Computed values

otherwise clean AlAs(110), reaction H* + H* → H2(g) (recombinative desorption) at two bonded surface atoms (Al-H and As-H), 1.36 nm² cell by r2SCAN+rVV10 (remark: charges from the smooth valence density) => Bader charge on the reacting As atom in the transition state -1.36 e, Bader charge on the reacting Al atom in the transition state 2.00 e